PBEsol+U run on BaMoBiO6 in P312, on the lattice of BaMoSbO6 finished: density of states within about 0.2 eV of the Fermi level = 0.366 states/eV per atom
HSE run on In2Al2N3As in Pm, (001) in-plane biaxial strain of -2% finished: density of states within about 0.2 eV of the Fermi level = 0.084 states/eV per atom, energy relative to the unstrained cell = 8.290 meV/atom, mean in-plane stress, positive in tension = -4.534 GPa
TM run on Hg5SSe4 in I4/mmm finished: density of states within about 0.2 eV of the Fermi level = 0.461 states/eV per atom
AM05 run on Pt2CuIn in Pmmm finished: density of states within about 0.2 eV of the Fermi level = 0.255 states/eV per atom, mean Fermi velocity = 8.992 10⁵ m/s, energy relative to the I4/mmm structure = 45.24 meV/atom
HISS run on Lu2NiZnSi2 in Pmm2 finished: density of states within about 0.2 eV of the Fermi level = 0.388 states/eV per atom
r²SCAN run on NbPtAl2 in P4/mmm, -0.75% axial strain in the [001] direction finished: density of states within about 0.2 eV of the Fermi level = 0.457 states/eV per atom, mean Fermi velocity = 4.557 10⁵ m/s, energy relative to the unstrained cell = -0.026 meV/atom, uniaxial stress, positive in tension = -0.064 GPa
DFT-LDA run on FeIr7 in Fm-3m, 15 GPa (remark: not the ground state) finished: density of states within about 0.2 eV of the Fermi level = 1.076 states/eV per atom, largest spin moment on one atom = 0.000 μB, spin polarisation near the Fermi level = 18.64 %
OFR2 run on Hf2NiAl3 in R-3m finished: density of states within about 0.2 eV of the Fermi level = 0.811 states/eV per atom
r²SCAN run on YZr2N3 in I4/mmm, +0.5% biaxial strain in the (001) plane finished: density of states within about 0.2 eV of the Fermi level = 0.264 states/eV per atom, energy relative to the unstrained cell = 1.038 meV/atom, mean in-plane stress, positive in tension = 2.567 GPa
HSEsol+SOC run on BaLaTe2 in R-3m, (0001) in-plane biaxial strain of -1% finished: density of states within about 0.2 eV of the Fermi level = 0.395 states/eV per atom, mean Fermi velocity = 6.428 10⁵ m/s, energy relative to the unstrained cell = 1.255 meV/atom, mean in-plane stress, positive in tension = -0.594 GPa
MVS run on NbW in Fd-3m, -1% uniaxial strain along [001] finished: density of states within about 0.2 eV of the Fermi level = 0.685 states/eV per atom, mean Fermi velocity = 6.771 10⁵ m/s
WC run on CaLa2Mg in P4/mmm, cell parameters taken from CaLa2Zn finished: density of states within about 0.2 eV of the Fermi level = 1.011 states/eV per atom, mean Fermi velocity = 2.713 10⁵ m/s
HSE run on SrLaAg2Ga2 in P-3m1, +2.4% uniaxial strain along [11-20] finished: density of states within about 0.2 eV of the Fermi level = 0.644 states/eV per atom, uniaxial stress, positive in tension = 1.794 GPa
LAK run on KSrPdAg in Amm2 finished: density of states within about 0.2 eV of the Fermi level = 0.275 states/eV per atom, mean Fermi velocity = 3.652 10⁵ m/s
r2SCAN+rVV10 run on IrCuAl2 in P-6m2 finished: density of states within about 0.2 eV of the Fermi level = 0.515 states/eV per atom, mean Fermi velocity = 5.233 10⁵ m/s, Drude plasma energy (mean over directions) = 6.677 eV, Drude plasma energy (in the basal plane) = 5.840 eV, Drude plasma energy (along c) = 8.095 eV, resistivity times mean free path, ρλ (mean over directions) = 8.186 10⁻¹⁶ Ω m²
vdW-DF-C09 run on ZrIrAl in P63/mmc finished: density of states within about 0.2 eV of the Fermi level = 0.445 states/eV per atom